Calculated properties

crystal  space group  case  method  remark  step dipole per period along the edge (positive values lower the work function) [D]
aluminum (Al)  #225  close-packed step with a triangular microfacet (type B) between (111) terraces, obtained from the unreconstructed stepped (331) surface with single-layer steps and 5.7 Å terraces  r2SCAN+rVV10 on rescaled PBEsol geometries  rough, as it depends on the slab's thickness; such dipoles came out smaller than the few measured ones  0.024
cobalt disilicide (CoSi2)  -  close-packed A-step edge (square microfacet) on the (111) face, fluorite phase, stoichiometric monolayer step from vicinal (223), unreconstructed 15.2 Å terraces topped by an intact Si-Co-Si triple layer, edge termination ranked second in stability by PBEsol at the middle of the chemical potential range, its most undercoordinated atom Si with 5 neighbors  DFT (PBEsol)  such dipoles came out smaller than the few measured ones  0.277
metallic rhodium (Rh)  #225  [010] step on the (100) surface, obtained from the unreconstructed stepped (401) surface with single-layer steps and 7.5 Å terraces  RPBE on rescaled PBEsol geometries  such dipoles came out smaller than the few measured ones  0.214
titanium mononitride (TiN)  #225  [011] step on the (100) surface, unreconstructed single-layer step, vicinal (9 -1 1) surface, terrace width 13.4 Å, second most stable edge termination in PBEsol at mid-range chemical potentials, lowest-coordinated atom Ti (CN 3), deficit of 0.5 N atoms per period relative to bulk and terraces  r2SCAN+rVV10 on rescaled PBEsol geometries  run without spin, though a magnetic state lies lower; such dipoles came out smaller than the few measured ones  -0.289
nickel monoaluminide (NiAl)  #221  [001] step on the (110) surface, unreconstructed single-layer step, vicinal (210) surface, terrace width 6.1 Å, second most stable edge termination in PBEsol at mid-range chemical potentials, lowest-coordinated atom Ni (CN 8), deficit of 0.5 Al atoms per period relative to bulk and terraces  DFT (PBEsol)  such dipoles came out smaller than the few measured ones  0.091
ruthenium metal (Ru)  #194  close-packed ledges of alternating A and B character on the (0001) surface plane, unreconstructed monolayer-high steps modeled by a (01-16) vicinal slab with 7.0 Å terraces, mean value for the two steps that alternate  r2SCAN+rVV10 on rescaled PBEsol geometries  such dipoles came out smaller than the few measured ones  0.207
Cu  Fm-3m  step along [010] on the (100) surface, unreconstructed, one layer high, from the vicinal (401) surface with terraces 7.1 Å wide  r2SCAN+rVV10 on rescaled PBEsol geometries  such dipoles came out smaller than the few measured ones  0.109
ruthenium aluminide (RuAl)  #221  step running parallel to [011] on Al-terminated (100) terraces, unreconstructed, one layer high, from the vicinal (2 -1 1) surface with terraces 4.2 Å wide, third lowest-energy edge termination in PBEsol at midway chemical potentials, whose least coordinated atom is Ru with 8 neighbours, with 1 fewer Al atom per period than the crystal and its terraces would have  r2SCAN+rVV10 on rescaled PBEsol geometries  run without spin, though a magnetic state lies lower; such dipoles came out smaller than the few measured ones  -0.823
tungsten disilicide (WSi2)  -  [1-11] step on the (110) surface, C11b structure, unreconstructed, one layer high, from the vicinal (3 2 -1) surface with terraces 9.8 Å wide, second lowest-energy edge termination in PBEsol at midway chemical potentials, whose least coordinated atom is Si with 5 neighbours, with 1 more Si atom per period than the crystal and its terraces would have  RPBE on rescaled PBEsol geometries  such dipoles came out smaller than the few measured ones  -0.549
tantalum metal (Ta)  #229  [001] step on the (110) surface, obtained from the unreconstructed stepped (310) surface with single-layer steps and 4.6 Å terraces  DFT (PBEsol)  such dipoles came out smaller than the few measured ones  0.420
molybdenum disilicide (MoSi2)  -  [1-11] step on the (110) surface, C11b structure, unreconstructed, one layer high, from the vicinal (4 3 -1) surface with terraces 13.7 Å wide, lowest-energy edge termination in PBEsol at midway chemical potentials, whose least coordinated atom is Si with 5 neighbours, stoichiometric  RPBE on rescaled PBEsol geometries  such dipoles came out smaller than the few measured ones  -0.184
Mo  Im-3m  step along [0-11] (that of faces tilted towards (100)) on the (211) surface, unreconstructed, one layer high, from the vicinal (833) surface with terraces 9.9 Å wide  RPBE on rescaled PBEsol geometries  such dipoles came out smaller than the few measured ones  0.157
NiSi2  -  open step along [11-2] on the (111) surface, fluorite structure, unreconstructed, terrace ending in a whole Si-Ni-Si layer, one layer high, from the vicinal (021) surface with terraces 3.8 Å wide, third lowest-energy edge termination in PBEsol at midway chemical potentials, whose least coordinated atom is Si with 4 neighbours, stoichiometric  LDA on rescaled PBEsol geometries  such dipoles came out smaller than the few measured ones  -0.294
iridium (Ir)  #225  close-packed A-step edge (square microfacet) on the (111) face, obtained from the unreconstructed stepped (223) surface with single-layer steps and 11.0 Å terraces  LDA on rescaled PBEsol geometries  such dipoles came out smaller than the few measured ones  0.127